First-principles data

perovskite-type CaTiO₃ with 2 Nd and 1 vacancy, both on the Ca sublattice, per 8 formula units, lowest-energy arrangement found, fully relaxed cell, space group Pmm2, pseudocubic a ≤ b ≤ c; PBEsol on r²SCAN+rVV10 geometries (remark: not checked against measurements); site-averaged aa component of the Ca Born effective charge tensor: 2.50 e; mean Ca BEC along b: 2.55 e; mean Z*_cc(Ca): 2.54 e; site-averaged aa component of the Nd Born effective charge tensor: 3.73 e; mean Nd BEC along b: 3.85 e; mean Z*_cc(Nd): 4.28 e
(Mg, Nb) co-doped CaTiO₃ perovskite (1 Mg and 2 Nb on Ti sites per 8 f.u.), minimum-energy configuration among those sampled, fully optimized, P1 symmetry, a ≤ b ≤ c in pseudocubic notation; PBEsol on r²SCAN+rVV10 geometries (remark: not checked against measurements); site-averaged aa component of the Ca Born effective charge tensor: 2.43 e; mean Ca BEC along b: 2.48 e; mean Z*_cc(Ca): 2.46 e; site-averaged aa component of the Ti Born effective charge tensor: 6.78 e; mean Ti BEC along b: 6.73 e; mean Z*_cc(Ti): 6.10 e
perovskite CaTiO₃:Na,Ta (4 Na_Ca + 4 Ta_Ti per 8 f.u.), one SQS supercell relaxed to zero stress, P1 symmetry, pseudocubic a ≤ b ≤ c; PBEsol on r²SCAN+rVV10 geometries (remark: not checked against measurements); site-averaged aa component of the Ca Born effective charge tensor: 2.39 e; mean Ca BEC along b: 2.44 e; mean Z*_cc(Ca): 2.39 e; site-averaged aa component of the Na Born effective charge tensor: 1.10 e; mean Na BEC along b: 1.08 e; mean Z*_cc(Na): 1.12 e